Calculated properties

At the r2SCAN+rVV10 level, the (11-20) surface of YScCu2O4 [P-3m1] (6.7 Å film) shows a calculated lowest direct bandgap of 2.434 eV.